Relaxed structures from a DFT study of Ni(C2H4)Cl adsorbed on Ni(111)

They can include metastable forms and reference structures, such as a clean host or a free molecule. Learned potentials proposed many of the starting structures, and made any amorphous part.

A slab (C2ClH4Ni65, net moment 39.6 μB), relaxed in rev-vdW-DF2 with the first 32 atoms held:
72
Lattice="9.8909 0 0 -4.9455 8.5658 0 0 0 22.5" pbc="T T F"
Ni 0 0 6
Ni 2.473 0 6
Ni 4.946 0 6
Ni 7.418 0 6
Ni -1.236 2.141 6
Ni 1.236 2.141 6
Ni 3.709 2.141 6
Ni 6.182 2.141 6
Ni -2.473 4.283 6
Ni 0 4.283 6
Ni 2.473 4.283 6
Ni 4.946 4.283 6
Ni -3.709 6.424 6
Ni -1.236 6.424 6
Ni 1.236 6.424 6
Ni 3.709 6.424 6
Ni 0 1.428 8.019
Ni 2.473 1.428 8.019
Ni 4.946 1.428 8.019
Ni 7.418 1.428 8.019
Ni -1.236 3.569 8.019
Ni 1.236 3.569 8.019
Ni 3.709 3.569 8.019
Ni 6.182 3.569 8.019
Ni -2.473 5.71 8.019
Ni 0 5.71 8.019
Ni 2.473 5.71 8.019
Ni 4.946 5.71 8.019
Ni -3.709 7.852 8.019
Ni -1.236 7.852 8.019
Ni 1.236 7.852 8.019
Ni 3.709 7.852 8.019
Ni 1.241 0.729 10.042
Ni 3.722 0.697 10.044
Ni 8.656 0.716 10.022
Ni 2.474 2.846 10.037
Ni 4.951 2.85 10.019
Ni 7.421 2.85 10.024
Ni -1.213 4.98 10.044
Ni 1.24 4.985 10.046
Ni 3.701 4.983 10.045
Ni 6.191 4.993 10.024
Ni -2.478 7.138 10.004
Ni 0.003 7.141 10.031
Ni 2.477 7.131 10.018
Ni 4.947 7.137 10.022
Ni 6.17 0.697 10.06
Ni 0.01 2.873 10.066
Ni 3.755 2.121 11.993
Ni 6.197 2.143 12.024
Ni 8.637 2.125 12.009
Ni 4.969 4.276 12.021
Ni 7.413 4.272 12.025
Ni -1.303 6.424 11.963
Ni 1.297 6.439 11.992
Ni 3.729 6.421 12.019
Ni 6.165 6.418 12.016
Ni -2.492 8.553 12.009
Ni 2.503 8.561 12.022
Ni 4.944 8.559 12.021
Ni 1.241 2.127 12.089
Ni 2.516 4.26 12.083
Ni 0.001 4.311 12.22
Ni 0.005 8.555 12.181
C 1.376 3.454 13.706
Ni -0.075 6.162 13.876
H 1.363 2.371 14.012
H 2.39 3.865 13.971
C 0.274 4.262 14.277
Cl -0.187 8.27 14.426
H -0.572 3.689 14.679
H 0.66 4.981 15.078

A slab (C2ClH4Ni65, net moment 39.9 μB), relaxed in rev-vdW-DF2 with the first 32 atoms held:
72
Lattice="9.8909 0 0 -4.9455 8.5658 0 0 0 22.5" pbc="T T F"
Ni 0 0 6
Ni 2.473 0 6
Ni 4.946 0 6
Ni 7.418 0 6
Ni -1.236 2.141 6
Ni 1.236 2.141 6
Ni 3.709 2.141 6
Ni 6.182 2.141 6
Ni -2.473 4.283 6
Ni 0 4.283 6
Ni 2.473 4.283 6
Ni 4.946 4.283 6
Ni -3.709 6.424 6
Ni -1.236 6.424 6
Ni 1.236 6.424 6
Ni 3.709 6.424 6
Ni 0 1.428 8.019
Ni 2.473 1.428 8.019
Ni 4.946 1.428 8.019
Ni 7.418 1.428 8.019
Ni -1.236 3.569 8.019
Ni 1.236 3.569 8.019
Ni 3.709 3.569 8.019
Ni 6.182 3.569 8.019
Ni -2.473 5.71 8.019
Ni 0 5.71 8.019
Ni 2.473 5.71 8.019
Ni 4.946 5.71 8.019
Ni -3.709 7.852 8.019
Ni -1.236 7.852 8.019
Ni 1.236 7.852 8.019
Ni 3.709 7.852 8.019
Ni 3.711 0.713 10.026
Ni 6.185 0.716 10.019
Ni 8.657 0.71 10.015
Ni 0.01 2.849 10.034
Ni 4.942 2.862 10.038
Ni 7.42 2.869 10.038
Ni -1.248 4.988 10.039
Ni 1.241 4.996 10.015
Ni 3.722 4.984 10.034
Ni -2.48 7.137 10.039
Ni -0.001 7.134 10.019
Ni 2.48 7.134 10.014
Ni 4.963 7.133 10.034
Ni 1.238 0.73 10.056
Ni 2.46 2.846 10.056
Ni 6.197 4.988 10.057
Ni 3.716 2.131 12.022
Ni 6.17 2.101 12.008
Ni 8.627 2.09 11.983
Ni 0.031 4.332 11.984
Ni 2.484 4.297 12.012
Ni 1.246 6.437 12.015
Ni 3.686 6.438 12.002
Ni -1.207 6.454 12.009
Ni 4.939 8.548 12.012
Ni -2.461 8.565 12.022
Ni 0.004 8.563 12.024
Ni 2.467 8.551 12.014
Ni 4.949 4.274 12.085
Ni -3.699 6.425 12.085
Ni 1.238 2.141 12.184
Ni -2.458 4.274 12.211
C 6.17 5.005 13.699
Ni -0.894 3.369 13.864
H 5.187 4.533 13.981
H 6.099 6.093 13.982
C 7.333 4.325 14.345
Cl 0.925 2.321 14.441
H 7.02 3.438 14.931
H -1.946 5.03 14.942

A slab (C2ClH4Ni65, net moment 39.9 μB), relaxed in rev-vdW-DF2 with the first 32 atoms held:
72
Lattice="9.8909 0 0 -4.9455 8.5658 0 0 0 22.5" pbc="T T F"
Ni 0 0 6
Ni 2.473 0 6
Ni 4.946 0 6
Ni 7.418 0 6
Ni -1.236 2.141 6
Ni 1.236 2.141 6
Ni 3.709 2.141 6
Ni 6.182 2.141 6
Ni -2.473 4.283 6
Ni 0 4.283 6
Ni 2.473 4.283 6
Ni 4.946 4.283 6
Ni -3.709 6.424 6
Ni -1.236 6.424 6
Ni 1.236 6.424 6
Ni 3.709 6.424 6
Ni 0 1.428 8.019
Ni 2.473 1.428 8.019
Ni 4.946 1.428 8.019
Ni 7.418 1.428 8.019
Ni -1.236 3.569 8.019
Ni 1.236 3.569 8.019
Ni 3.709 3.569 8.019
Ni 6.182 3.569 8.019
Ni -2.473 5.71 8.019
Ni 0 5.71 8.019
Ni 2.473 5.71 8.019
Ni 4.946 5.71 8.019
Ni -3.709 7.852 8.019
Ni -1.236 7.852 8.019
Ni 1.236 7.852 8.019
Ni 3.709 7.852 8.019
Ni 3.712 0.722 10.039
Ni 6.186 0.713 10.025
Ni 8.658 0.704 10.008
Ni 4.938 2.846 10.035
Ni 0.009 2.851 10.029
Ni 7.417 2.866 10.035
Ni -1.244 4.988 10.042
Ni 1.25 4.992 10.032
Ni 3.711 4.989 10.03
Ni 6.203 4.986 10.046
Ni -2.47 7.143 10.022
Ni 0.001 7.132 10.026
Ni 2.479 7.131 10.02
Ni 4.958 7.137 10.026
Ni 1.239 0.739 10.06
Ni 2.464 2.848 10.061
Ni 6.171 2.114 12.012
Ni 8.622 2.072 11.962
Ni 0.019 4.335 11.988
Ni 4.97 4.297 11.992
Ni -3.708 6.433 12.021
Ni -1.23 6.441 12.018
Ni 1.248 6.434 12.017
Ni 3.717 6.43 12.017
Ni -2.47 8.541 12.012
Ni 2.47 8.542 12.02
Ni 4.942 8.548 12.022
Ni 0.005 8.556 12.025
Ni 3.701 2.126 12.094
Ni 2.499 4.293 12.085
Ni 1.206 2.157 12.238
Ni 7.421 4.274 12.174
C 2.633 2.92 13.739
Ni -0.449 3.034 13.873
H 3.56 2.361 14.04
H 2.791 3.998 14.006
C 1.374 2.369 14.287
Cl 7.571 4.007 14.424
H 1.437 1.348 14.686
H 0.929 3.06 15.082

A slab (C2ClH4Ni65, net moment 39.7 μB), relaxed in rev-vdW-DF2 with the first 32 atoms held:
72
Lattice="9.8909 0 0 -4.9455 8.5658 0 0 0 22.5" pbc="T T F"
Ni 0 0 6
Ni 2.473 0 6
Ni 4.946 0 6
Ni 7.418 0 6
Ni -1.236 2.141 6
Ni 1.236 2.141 6
Ni 3.709 2.141 6
Ni 6.182 2.141 6
Ni -2.473 4.283 6
Ni 0 4.283 6
Ni 2.473 4.283 6
Ni 4.946 4.283 6
Ni -3.709 6.424 6
Ni -1.236 6.424 6
Ni 1.236 6.424 6
Ni 3.709 6.424 6
Ni 0 1.428 8.019
Ni 2.473 1.428 8.019
Ni 4.946 1.428 8.019
Ni 7.418 1.428 8.019
Ni -1.236 3.569 8.019
Ni 1.236 3.569 8.019
Ni 3.709 3.569 8.019
Ni 6.182 3.569 8.019
Ni -2.473 5.71 8.019
Ni 0 5.71 8.019
Ni 2.473 5.71 8.019
Ni 4.946 5.71 8.019
Ni -3.709 7.852 8.019
Ni -1.236 7.852 8.019
Ni 1.236 7.852 8.019
Ni 3.709 7.852 8.019
Ni 1.237 0.713 10.018
Ni 6.184 0.711 10.019
Ni 8.656 0.728 10.045
Ni -0.002 2.858 10.047
Ni 2.483 2.85 10.032
Ni 4.933 2.852 10.043
Ni 7.419 2.858 10.036
Ni 1.218 4.983 10.044
Ni 3.719 5 10.005
Ni 6.202 4.986 10.042
Ni -2.465 7.135 10.021
Ni 0.002 7.137 10.024
Ni 2.473 7.132 10.024
Ni 4.952 7.137 10.022
Ni 3.71 0.732 10.06
Ni -1.218 4.98 10.065
Ni 1.23 2.081 11.993
Ni 6.153 2.111 11.993
Ni 2.514 4.34 11.964
Ni 4.952 4.304 12.008
Ni -3.707 6.428 12.022
Ni -1.236 6.447 12.009
Ni 1.237 6.433 12.025
Ni 3.719 6.44 12.017
Ni -2.481 8.542 12.02
Ni 0.005 8.55 12.024
Ni 2.465 8.548 12.02
Ni 4.943 8.549 12.018
Ni 8.624 2.114 12.083
Ni 7.412 4.285 12.087
Ni 3.708 2.14 12.18
Ni 0.033 4.266 12.22
C -1.393 3.5 13.708
Ni 1.677 3.406 13.876
H 8.345 2.419 13.979
H -2.326 4.055 14.008
C -0.143 4.054 14.278
Cl 3.555 2.445 14.425
H -0.22 5.073 14.68
H 0.288 3.361 15.079

A slab (C2ClH4Ni65, net moment 39.9 μB), relaxed in rev-vdW-DF2 with the first 32 atoms held:
72
Lattice="9.8909 0 0 -4.9455 8.5658 0 0 0 22.5" pbc="T T F"
Ni 0 0 6
Ni 2.473 0 6
Ni 4.946 0 6
Ni 7.418 0 6
Ni -1.236 2.141 6
Ni 1.236 2.141 6
Ni 3.709 2.141 6
Ni 6.182 2.141 6
Ni -2.473 4.283 6
Ni 0 4.283 6
Ni 2.473 4.283 6
Ni 4.946 4.283 6
Ni -3.709 6.424 6
Ni -1.236 6.424 6
Ni 1.236 6.424 6
Ni 3.709 6.424 6
Ni 0 1.428 8.019
Ni 2.473 1.428 8.019
Ni 4.946 1.428 8.019
Ni 7.418 1.428 8.019
Ni -1.236 3.569 8.019
Ni 1.236 3.569 8.019
Ni 3.709 3.569 8.019
Ni 6.182 3.569 8.019
Ni -2.473 5.71 8.019
Ni 0 5.71 8.019
Ni 2.473 5.71 8.019
Ni 4.946 5.71 8.019
Ni -3.709 7.852 8.019
Ni -1.236 7.852 8.019
Ni 1.236 7.852 8.019
Ni 3.709 7.852 8.019
Ni 1.24 0.715 10.028
Ni 3.711 0.712 10.027
Ni 6.183 0.714 10.024
Ni 8.654 0.719 10.022
Ni 0.004 2.847 10.045
Ni 4.948 2.855 10.026
Ni -1.234 4.994 10.029
Ni 1.241 4.992 10.028
Ni 3.713 4.994 10.03
Ni 6.186 4.993 10.028
Ni -2.472 7.133 10.029
Ni 0.002 7.135 10.034
Ni 2.481 7.134 10.03
Ni 4.953 7.142 10.045
Ni 2.46 2.843 10.057
Ni 7.436 2.847 10.053
Ni 4.955 -0.001 12.028
Ni 3.736 2.144 12.026
Ni 6.176 2.142 12.027
Ni 0.004 4.31 12.015
Ni 2.486 4.294 12.029
Ni 4.95 4.282 12.028
Ni 7.414 4.289 12.024
Ni -1.23 6.422 12.034
Ni 1.242 6.421 12.032
Ni 3.707 6.408 12.044
Ni 4.924 8.528 12.01
Ni -2.426 8.557 12.024
Ni 2.445 8.551 12.006
Ni 1.28 2.16 12.091
Ni 8.627 2.153 12.079
Ni 6.189 6.404 12.061
Cl 0.089 1.408 13.941
Ni -3.677 7.963 13.926
H -1.62 6.622 14.784
C -2.651 6.734 15.135
H -3.214 5.801 15.227
C -3.05 7.886 15.819
H 2.593 0.146 15.983
H -3.942 7.882 16.452
